First-principles data

LAK with a full core hole on r2SCAN geometries predicts that an O atom (neighbours Ga at 1.91 Å (which has 5 O), Zn at 1.92 Å (4 O), In at 2.44 Å (6 O)) in amorphous In-Ga-Zn oxide (In:Ga:Zn = 1:4:1) (defect-free, quenched sample 3, 1 eV broadening, energy scale calibrated to ZnO's measured peak) (remark: not checked against measurements; a learned potential made the glass) has an O K-edge absorption cross section at the 1st of 4 peaks of 1.19 Mb, an O K-edge XAS intensity at the top of peak 2 of 4 (as a cross section) of 0.62 Mb, an oxygen K-edge X-ray absorption cross section at peak 3 of 4 of 0.59 Mb and an oxygen K-edge X-ray absorption cross section at peak 4 of 4 of 0.47 Mb. DFT-r2SCAN gives Si-site Sc (Sc_Si) in 4H-silicon carbide (4H polytype, charge -1, on the Si site with 4 C at 1.88 to 1.89 Å, atom: Si with 4 C at 1.82 to 1.90 Å, 3.1 Å from the defect) a Si Bader charge q (ground state) of 2.75 e and a change in Si Bader charge relative to the perfect crystal of 0.01 e. RPBE on r2SCAN+rVV10 geometries predicts that a shorted capacitor of polar (Pca21) ZrO2 (001) between Mo(110) electrodes (8 cation planes thick, bcc Mo strained to fit the film, abrupt single-domain model, polarization counted from cubic fluorite, with 1 O added for each outermost cation at its top interface, polarized toward the top interface) (remark: not checked against measurements) has an out-of-plane electric field E_film (negative if opposed to the polarization P) of 0.2 MV/cm. DFT-r2SCAN predicts that C on O's site in alpha-NbO2 in I41/a (on the 16f site with 3 Nb neighbours at a mean 2.04 Å) has a nearest-neighbor C-Nb distance (charge state 0) of 1.96 angstrom, a displacement of C from the lattice site in charge state 0 of 0.18 angstrom, a nearest-neighbor C-Nb distance (charge state -1) of 1.97 angstrom, a displacement of C from the lattice site in charge state -1 of 0.18 angstrom, a nearest-neighbor C-Nb distance (charge state -2) of 1.93 angstrom and a displacement of C from the lattice site in charge state -2 of 0.25 angstrom.